Computed values

| Crystal | Case | Theory | Remark | Result |
|---|---|---|---|---|
| polar orthorhombic (Pca21) ZrO2 with Ca on 6.25% of the cation sites and W on 6.25% of the cation sites | stress-free, one quasi-random Zr28Ca2W2O64 cell, uniform polarization reversal with oxygen crossing the cation planes, through Pbcm | DFT-PBEsol | not checked against measurements | polarisation switching barrier 123.4 meV per formula unit; reaction energy of polarization switching, E_final − E_initial, without dopant rearrangement 0.1 meV per formula unit; Psp (half the switching charge along c) 67.1 μC/cm2 |
| polar orthorhombic (Pca21) ZrO2 with Al on 6.25% of the cation sites and Ta on 6.25% of the cation sites | (001) film at -2% biaxial strain, one quasi-random Zr28Al2Ta2O64 cell, lowest unconstrained path found for polarization reversal in 32 formula units | r2SCAN+rVV10 | not checked against measurements | polarisation switching barrier 26.8 meV per formula unit |
| polar Pca2₁ phase of HfO2 with 6.25 cat.% Sc and compensating vacancies on 1.56% of O sites | (111) film at 0% biaxial strain, one quasi-random Hf30Sc2O63 cell, uniform polarization reversal with the polar and spacer layers swapping roles | r2SCAN+rVV10 | not checked against measurements | polarisation switching barrier 69.9 meV per formula unit; reaction energy of polarization switching, E_final − E_initial, without dopant rearrangement 11.8 meV per formula unit; Psp (half the switching charge along c) 50.8 μC/cm2; out-of-plane component of the spontaneous polarization (Ps) 29.5 μC/cm2 |
| polar Pca2₁ phase of ZrO2 with 6.25 cat.% Lu and compensating vacancies on 1.56% of O sites | (001) film at +2% biaxial strain, one quasi-random Zr30Lu2O63 cell, lowest unconstrained path found for polarization reversal in 32 formula units | HSE06 on r2SCAN+rVV10 geometries | not checked against measurements; the path passes a structure below both polar states | polarisation switching barrier 2.6 meV per formula unit |
| polar orthorhombic (Pca21) HfO2 with Er on 6.25% of the cation sites and compensating vacancies on 1.56% of the O sites | (111) film at -2% biaxial strain, one quasi-random Hf30Er2O63 cell, uniform polarization reversal through the tetragonal structure | HSE06 on r2SCAN+rVV10 geometries | not checked against measurements | polarisation switching barrier 45.2 meV per formula unit |
| Al0.75Sc0.25N (wurtzite), Hf content 6.25% of cation sites, compensating cation vacancies 2.08% of cation sites | (0001) film at -3% biaxial strain, one quasi-random Al32Sc12Hf3N48 cell, uniform polarization reversal through the layered hexagonal structure | DFT (LDA) | not checked against measurements | polarisation switching barrier 345.7 meV per formula unit; reaction energy of polarization switching, E_final − E_initial, without dopant rearrangement 8.7 meV per formula unit; Psp (half the switching charge along c) 121.5 μC/cm2 |
| polar orthorhombic (Pca21) HfO2 with Si on 3.12% of the cation sites and Ce on 3.12% of the cation sites | stress-free, one quasi-random Hf30SiCeO64 cell, lowest unconstrained path found for polarization reversal in 32 formula units | DFT-PBEsol | not checked against measurements; the saddle is unconfirmed | polarisation switching barrier 28.3 meV per formula unit |
| Pca2₁ Hf0.75Zr0.25O2 with 6.25% Ti on the cation sites | stress-free, one quasi-random Hf23Zr7Ti2O64 cell, uniform polarization reversal through the tetragonal structure | DFT-r2SCAN | not checked against measurements | polarisation switching barrier 63.8 meV per formula unit; reaction energy of polarization switching, E_final − E_initial, without dopant rearrangement 1.4 meV per formula unit; Psp (half the switching charge along c) 51.2 μC/cm2 |
| polar orthorhombic (Pca21) HfO2 with Sr on 6.25% of the cation sites and W on 6.25% of the cation sites | stress-free, one quasi-random Hf28Sr2W2O64 cell, lowest unconstrained path found for polarization reversal in 32 formula units | r2SCAN+rVV10 | not checked against measurements; the saddle is unconfirmed | polarisation switching barrier 21.3 meV per formula unit |
| polar orthorhombic (Pca21) Hf0.5Zr0.5O2 with C on 1.56% of the anion sites and compensating vacancies on 1.56% of the O sites | stress-free, one quasi-random Hf16Zr16CO62 cell, uniform polarization reversal with oxygen crossing the cation planes, through Pbcm | DFT-r2SCAN | not checked against measurements | polarisation switching barrier 184.8 meV per formula unit; reaction energy of polarization switching, E_final − E_initial, without dopant rearrangement -3.9 meV per formula unit; Psp (half the switching charge along c) 75.0 μC/cm2 |
| polar orthorhombic (Pca21) Hf0.5Zr0.5O2 with Y on 12.5% of the cation sites and W on 6.25% of the cation sites | stress-free, one quasi-random Hf13Zr13Y4W2O64 cell, uniform polarization reversal with oxygen crossing the cation planes, through Pbcm | r2SCAN+rVV10 | not checked against measurements | polarisation switching barrier 165.7 meV per formula unit; reaction energy of polarization switching, E_final − E_initial, without dopant rearrangement 3.3 meV per formula unit; Psp (half the switching charge along c) 70.6 μC/cm2 |
| polar Pca2₁ phase of HfO2 with 6.25 cat.% Y and compensating vacancies on 1.56% of O sites | (001) film at +1% biaxial strain, one quasi-random Hf30Y2O63 cell, lowest unconstrained path found for polarization reversal in 32 formula units | DFT-r2SCAN | not checked against measurements; the path passes a structure below both polar states | polarisation switching barrier 16.7 meV per formula unit |
| polar orthorhombic (space group No. 29) Hf0.5Zr0.5O2 with Sr on 3.12% of cation sites, compensating V_O on 1.56% and uncompensated V_O on 1.56% of O sites | stress-free, one quasi-random Zr16Hf15SrO62 cell, uniform polarization reversal through the tetragonal structure | DFT (LDA) | not checked against measurements | polarisation switching barrier 52.4 meV per formula unit; reaction energy of polarization switching, E_final − E_initial, without dopant rearrangement 30.6 meV per formula unit; Psp (half the switching charge along c) 50.6 μC/cm2 |
| polar orthorhombic (Pca21) HfO2 with Ca on 3.12% of the cation sites and Nb on 6.25% of the cation sites | stress-free, one quasi-random Hf29Nb2CaO64 cell, lowest unconstrained path found for polarization reversal in 32 formula units | DFT-r2SCAN | not checked against measurements | polarisation switching barrier 60.9 meV per formula unit |
| polar orthorhombic (Pca21) HfO2 with Y on 12.5% of the cation sites and compensating vacancies on 3.12% of the O sites, with the dopants filling adjacent cation planes in turn, normal to the polar phase's b axis | stress-free, Hf28Y4O62 cell, lowest unconstrained path found for polarization reversal in 32 formula units | DFT-PBEsol | not checked against measurements | polarisation switching barrier 43.1 meV per formula unit |
| wurtzite-structure Al0.75Sc0.25N containing 4.17 at.% calcium and 4.17 at.% silicon relative to total cations | stress-free, one quasi-random Al32Sc12Si2Ca2N48 cell, lowest unconstrained path found for polarization reversal in 48 formula units | r2SCAN+rVV10 | not checked against measurements | polarisation switching barrier 75.7 meV per formula unit |
| polar orthorhombic (Pca21) ZrO2 with Al on 12.5% of the cation sites and compensating vacancies on 3.12% of the O sites | (111) film at +2% biaxial strain, one quasi-random Zr28Al4O62 cell, uniform polarization reversal with oxygen crossing the cation planes, through Pbcm | HSE06 on r2SCAN+rVV10 geometries | not checked against measurements; the polar phase is strongly distorted | polarisation switching barrier 170.1 meV per formula unit |
| polar orthorhombic (Pca21) HfO2 with Ba on 6.25% of the cation sites and Mo on 6.25% of the cation sites | stress-free, one quasi-random Hf28Ba2Mo2O64 cell, uniform polarization reversal with the polar and spacer layers swapping roles | DFT-PBEsol | not checked against measurements | polarisation switching barrier 23.4 meV per formula unit; reaction energy of polarization switching, E_final − E_initial, without dopant rearrangement -8.6 meV per formula unit; Psp (half the switching charge along c) 50.7 μC/cm2 |
| ferroelectric orthorhombic (Pca2_1) Hf0.75Zr0.25O2 with 6.25% uncompensated oxygen vacancies (per O site) | stress-free, one quasi-random Hf24Zr8O60 cell, uniform polarization reversal through the tetragonal structure | HSE06 on r2SCAN+rVV10 geometries | not checked against measurements | polarisation switching barrier 75.4 meV per formula unit |
| polar orthorhombic (Pca21) Hf0.5Zr0.5O2 with Be on 3.12% of the cation sites and compensating vacancies on 1.56% of the O sites | (111) film at 0% biaxial strain, one quasi-random Zr16Hf15BeO63 cell, uniform polarization reversal with the polar and spacer layers swapping roles | HSE06 on r2SCAN+rVV10 geometries | not checked against measurements | polarisation switching barrier 50.0 meV per formula unit |
| polar orthorhombic (Pca21) Hf0.5Zr0.5O2 with Ge on 3.12% of the cation sites and Ce on 3.12% of the cation sites | stress-free, one quasi-random Hf15Zr15GeCeO64 cell, uniform polarization reversal through the tetragonal structure | HSE06 on r2SCAN+rVV10 geometries | not checked against measurements | polarisation switching barrier 28.5 meV per formula unit |
| polar orthorhombic (Pca21) HfO2 with Y on 6.25% of the cation sites and Nb on 6.25% of the cation sites | (001) film at +2% biaxial strain, one quasi-random Hf28Y2Nb2O64 cell, uniform polarization reversal with the polar and spacer layers swapping roles | HSE06 on r2SCAN+rVV10 geometries | not checked against measurements; the path passes a structure below both polar states; may be too low, as this method's own top may lie elsewhere | polarisation switching barrier 3.5 meV per formula unit |
| polar orthorhombic (Pca21) HfO2 with Sn on 6.25% of the cation sites | (001) film at +2% biaxial strain, one quasi-random Hf30Sn2O64 cell, uniform polarization reversal with the polar and spacer layers swapping roles | r2SCAN+rVV10 | not checked against measurements; the path passes a structure below both polar states | polarisation switching barrier 11.7 meV per formula unit |
| Pca2₁ ZrO2 with 12.5% Ti on the cation sites | (001) film at +2% biaxial strain, one quasi-random Zr28Ti4O64 cell, uniform polarization reversal with oxygen crossing the cation planes, through Pbcm | HSE06 on r2SCAN+rVV10 geometries | not checked against measurements | polarisation switching barrier 192.1 meV per formula unit |